Relaxed structures from a DFT study of these cases:
- bulk wurtzite Al0.86Sc0.14N; ordered alloy with zigzag chains of the rarer cation, stress-free
- bulk fcc Ni; stress-free
- a shorted capacitor of wurtzite Al0.86Sc0.14N (0001) between Ni(111) electrodes; 8 cation planes thick, ordered alloy with zigzag chains of the rarer cation, fcc Ni strained to fit the film, abrupt single-domain model

They can include metastable forms, forms that only their symmetry keeps from distorting, and reference structures, such as a clean host or a free molecule. Many lattices were held, and may come from another functional. Learned potentials proposed many of the starting structures, and made any amorphous part.

A periodic stack of film and electrode (48 Al, 56 N, 60 Ni and 8 Sc atoms, net moment 40.1 μB), relaxed in r2SCAN+rVV10 with its third lattice vector free:
172
Lattice="8.3742 0 0 -4.2013 7.2682 0 1.1281 -2.5143 30.2828" pbc="T T T"
Al 2.534 2.044 0.036
Al -1.008 6.112 0.076
N 5.47 0.971 1.898
N 2.569 2.193 1.913
N -0.481 2.978 1.878
N 4.935 4.092 1.895
N 1.924 5.082 1.878
N -0.932 6.003 1.959
N 8.328 -0.132 2.075
Sc 1.974 0.272 2.388
Al 7.221 1.325 2.519
Al 4.331 2.389 2.495
Al 1.287 3.407 2.495
Al -1.647 4.375 2.49
Al 3.668 5.363 2.519
Al 0.788 6.473 2.487
N 7.169 1.427 4.39
N 4.316 2.344 4.387
N 1.258 3.365 4.392
N -1.679 4.427 4.39
N 3.65 5.258 4.391
N 0.785 6.48 4.391
N 2.06 0.291 4.546
Sc 0.066 -0.105 4.923
Al 5.452 0.965 4.984
Al 2.543 2.068 4.975
Al -0.515 3.056 4.993
Al 4.93 4.028 4.987
Al 1.888 5.053 4.995
Al -0.998 6.111 4.961
N 5.45 0.96 6.883
N 2.569 2.174 6.86
N -0.481 2.998 6.886
N 4.955 4.08 6.883
N 1.908 5.09 6.882
N -0.944 6.013 6.851
N 8.36 -0.121 7.06
Sc 1.993 0.272 7.41
Al 7.216 1.329 7.482
Al 4.33 2.386 7.47
Al 1.291 3.402 7.468
Al -1.64 4.388 7.467
Al 3.674 5.365 7.479
Al 0.768 6.472 7.463
N 7.159 1.425 9.36
N 4.311 2.345 9.362
N 1.263 3.355 9.366
N -1.675 4.44 9.365
N 3.648 5.258 9.359
N 0.769 6.475 9.364
N 2.065 0.289 9.55
Sc 0.054 -0.107 9.891
Al 5.443 0.962 9.956
Al 2.546 2.076 9.963
Al -0.515 3.054 9.958
Al 4.93 4.029 9.956
Al 1.884 5.049 9.961
Al -0.995 6.104 9.966
N 2.572 2.184 11.842
N -0.937 6.003 11.842
N 5.443 0.956 11.859
N -0.481 2.997 11.858
N 4.957 4.076 11.858
N 1.904 5.088 11.855
N -0.025 -0.126 12.026
Sc 1.992 0.272 12.349
Al 7.213 1.328 12.449
Al 3.671 5.358 12.45
Al 4.972 -0.8 12.453
Al 4.329 2.384 12.457
Al 1.289 3.402 12.452
Al -1.641 4.382 12.453
N 7.161 1.428 14.326
N 3.647 5.251 14.331
N 4.974 -0.797 14.361
N 4.31 2.339 14.354
N 1.265 3.351 14.359
N -1.677 4.439 14.356
N 2.08 0.287 14.456
Sc 0.08 -0.104 14.826
Al 3.193 -1.149 14.948
Al 5.457 0.961 14.934
Al 2.541 2.046 14.947
Al -0.517 3.05 14.936
Al 4.924 4.027 14.934
Al 1.892 5.045 14.945
N 3.237 -1.247 16.831
N 5.461 0.958 16.846
N 2.555 2.136 16.834
N -0.484 2.984 16.846
N 4.946 4.071 16.844
N -0.021 -0.135 16.912
N 1.908 5.084 16.86
Al 4.961 -0.79 17.449
Sc 1.942 0.25 17.508
Al 7.237 1.29 17.469
Al 4.322 2.375 17.464
Al 1.287 3.389 17.453
Al -1.638 4.371 17.459
Al 3.688 5.383 17.451
Ni 6.192 0.165 19.747
Ni 6.183 2.59 19.726
Ni -0.108 3.808 19.735
Ni 4.092 3.8 19.724
Ni 1.991 5.014 19.668
Ni 4.085 -1.04 19.788
Ni 8.301 -1.035 19.78
Ni -0.081 1.382 19.795
Ni 4.086 1.362 19.781
Ni 1.995 2.578 19.765
Ni -2.199 5.027 19.808
Ni 2.005 0.169 19.965
Ni 3.392 5.004 21.747
Ni 5.505 -1.055 21.77
Ni 3.424 0.163 21.849
Ni 7.591 0.164 21.793
Ni 1.297 1.397 21.85
Ni 5.506 1.372 21.777
Ni -0.797 2.591 21.787
Ni 3.404 2.586 21.771
Ni 1.299 3.803 21.759
Ni 5.491 3.787 21.783
Ni -0.791 5.004 21.808
Ni 1.307 -1.059 21.852
Ni 2.716 -1.062 23.84
Ni 6.893 -1.061 23.798
Ni 4.813 0.144 23.818
Ni 0.608 0.167 23.827
Ni 2.702 1.379 23.818
Ni 6.899 1.367 23.811
Ni 0.599 2.603 23.838
Ni 4.801 2.575 23.782
Ni -1.484 3.793 23.832
Ni 2.692 3.798 23.787
Ni 0.604 5.002 23.827
Ni 4.79 4.995 23.807
Ni 8.289 -1.054 25.789
Ni 2.006 0.148 25.815
Ni 6.203 0.16 25.837
Ni 4.101 1.355 25.77
Ni 2.005 2.596 25.838
Ni 6.217 2.572 25.806
Ni 4.09 3.799 25.772
Ni 4.097 -1.069 25.892
Ni -0.071 1.376 25.865
Ni -0.09 3.801 25.931
Ni -2.175 4.992 25.879
Ni 1.987 5.013 25.86
Ni 3.461 2.606 27.746
Ni 7.624 -2.227 27.821
Ni 1.274 -1.08 27.828
Ni 3.333 0.171 27.833
Ni 5.487 1.354 27.767
Ni 5.501 3.718 27.791
Ni 5.45 -0.98 27.908
Ni 7.612 0.126 27.853
Ni 1.383 1.384 27.855
Ni -0.73 2.512 27.935
Ni 1.372 3.836 27.929
Ni 3.36 -2.281 28.062
N 8.283 -1.074 29.515
N 4.769 2.727 29.484
N 2.394 0.821 29.664
N 5.428 -0.186 29.75
N -0.565 1.945 29.815
N 1.882 3.95 29.822
N 3.169 -2.239 30.081
Sc 5.343 4.648 30.218
Al 6.572 -1.561 30.28
Al 0.606 0.539 30.262
Al 6.048 1.514 30.279
Al 3.007 2.523 30.267
